Sr2RhAu (P21/m) by DFT (r2SCAN) → average Bader volume of Sr 20.7 Å3, average Bader volume of Rh 33.8 Å3, average Bader volume of Au 34.4 Å3
monoclinic Ga₁₀Ba₃GeO₂₀ (C2/m) by DFT (r2SCAN) → average Bader volume of Ba 24.4 Å3, average Bader volume of Ga 8.4 Å3, average Bader volume of Ge 6.1 Å3, average Bader volume of O 14.4 Å3
monoclinic Zn₂Ag₅ (C2/c) by DFT (r2SCAN) → average Bader volume of Ag 17.4 Å3, average Bader volume of Zn 13.7 Å3
orthorhombic ZnRhPr (Pnma) by DFT (r2SCAN) → average Bader volume of Pr 20.3 Å3, average Bader volume of Rh 23.8 Å3, average Bader volume of Zn 16.6 Å3